| formula | space group | functional | result |
|---|---|---|---|
| NiAsP | Pmn2_1 | r²SCAN | ρ × λ (worst axis) 25.3 ×10⁻¹⁶ Ω m² |
| Cs3Ag2CaBr9 | P-3m1 | r2SCAN+rVV10 | ratio of absorption cross-section to particle volume for a small sphere suspended in water at wavelengths of 400 to 700 nm 7.6 μm²/μm³; ratio of absorption cross-section to particle volume for a small sphere suspended in water at wavelengths of 700 to 1350 nm 20 μm²/μm³ |
| barium nickel arsenide (BaNi9As5) | P6_3/mmc | r²SCAN | ratio of absorption cross-section to particle volume for a small sphere suspended in water at wavelengths of 400 to 700 nm 19 μm²/μm³; ratio of absorption cross-section to particle volume for a small sphere suspended in water at wavelengths of 700 to 1350 nm 5.5 μm²/μm³ |
| Y6Al2ON | Fm-3m | r²SCAN | Vzz at the Y nucleus -10.0 ×10²¹ V/m²; asymmetry parameter of the electric field gradient at Y 0.00; Vzz at the Al nucleus 0.00 ×10²¹ V/m²; Vzz at the O nucleus 0.00 ×10²¹ V/m²; Vzz at the N nucleus 0.00 ×10²¹ V/m² |
| thallium titanium bromide (TlTi2Br6) | C2/m | r2SCAN+U+rVV10 | mean atomic volume 32.1 Å3/atom |
| intermetallic Mg2Pd2Ga | C2/c | r²SCAN | spectral width of the hyperbolic regime 0.00 eV; average interband ε₂ between 800 and 2500 nm 45 |
| strontium ruthenium iridium oxide (Sr8RuIr3O16) | I-4 | r²SCAN | mean Bader atomic volume of strontium 16.4 Å^3; mean Bader atomic volume of ruthenium 10.0 Å^3; mean Bader atomic volume of iridium 11.9 Å^3; mean Bader atomic volume of oxygen 13.2 Å^3 |
| hafnium niobium selenide (HfNbSe4) | P2/m | r2SCAN+rVV10 | mean atomic volume 24.1 Å3/atom |
| CsPb3Br7 | C2/m | r2SCAN+rVV10 shifted to the HSE06 gap | static refractive index n(0) 2.20; optical permittivity ε_opt 4.86; RI at 589 nm 2.33; long-wavelength Δn 0.113; refractive-index anisotropy at 589 nm 0.159; Abbe coefficient 13 |
| InPaSe3 | Cmcm | r2SCAN+rVV10 | formation energy per atom -1.15 eV/atom |
| Na3CuCO7P | P2_1/m | r2SCAN+U | max. atomic-sphere spin moment ms 0.73 Bohr magnetons |
| GaHfSbO6 | P42nm | r²SCAN | stiffness coefficient c11 280 GPa; stiffness coefficient c12 179 GPa; stiffness coefficient c13 151 GPa; stiffness coefficient c33 443 GPa; stiffness coefficient c44 106 GPa; stiffness coefficient c66 204 GPa |
| calcium cadmium cobalt oxide (Ca3Cd3CoO8) | R-3m | r2SCAN+U | Co–O nearest-neighbor distance 1.94 Å; Ca–O nearest-neighbor distance 2.32 Å; Cd–O nearest-neighbor distance 2.33 Å |
| MnAuInTe3 | Pnma | r2SCAN+rVV10 | net magnetization 0.69 μB per atom |
| copper rhodium fluoride (CuRh2F11) | Iba2 | r2SCAN+rVV10 | calculated density 4.15 g/cm³ |
| titanite-type TaAlCaO5 | - | GW (G0W0 from r2SCAN) | calculated band-gap energy 6.38 eV |
| RhTe6Br3 | R-3c | r2SCAN+rVV10 | modulus of elasticity in shear 9.5 GPa; Young's modulus 25.1 GPa; Poisson's coefficient ν 0.32; calculated density 5.96 g/cm³; bulk modulus under hydrostatic loading 22.8 GPa; elastic anisotropy (universal index) 4.1 |
| Cr2Ca6N6H | R-3 | r²SCAN | mean Cr spin magnetic moment including the spin polarization it induces 1.03 Bohr magnetons |
| CaSiF6 | Fm-3m | r2SCAN with spin–orbit coupling | spin-orbit split-off energy 0.034 eV; spin-splitting energy ΔE (VB) 0.00 meV; valence-band spin-splitting coefficient α 0.00 eV Å; spin-splitting energy ΔE (CB) 0.00 meV; k-linear conduction-band spin-splitting coefficient 0.00 eV Å |
| Cr2O9P2 | Pnma | r2SCAN+U | modulus of elasticity in shear 43.3 GPa; Young's modulus 112 GPa; Poisson's coefficient ν 0.29; calculated density 3.20 g/cm³; bulk modulus under hydrostatic loading 79.5 GPa; elastic anisotropy (universal index) 2.3 |
| YCuSn2 | P4/nmm | r²SCAN | spectral width of the hyperbolic regime 0.00 eV; average interband ε₂ between 800 and 2500 nm 42 |
| C6H8F5NS | P-1 | r2SCAN+rVV10 shifted to the HSE06 gap | 589 nm refractive index for polarization 36° off the c-axis 1.49; 589 nm refractive index for polarization 54° off the c-axis 1.71; n (λ = 589 nm, E at 38° to a) 1.77 |
| MnH2P3O10·2H2O | P2/c | r2SCAN+U+rVV10 | calculated band-gap energy 1.87 eV |
| intermetallic AuZn3Ga | P2_1 | r²SCAN | imaginary part of the interband dielectric function at 0.5 eV 99; imaginary part of the interband dielectric function at 0.75 eV 84; imaginary part of the interband dielectric function at 1 eV 63; imaginary part of the interband dielectric function at 1.25 eV 49; imaginary part of the interband dielectric function at 1.5 eV 39; imaginary part of the interband dielectric function at 2 eV 31 |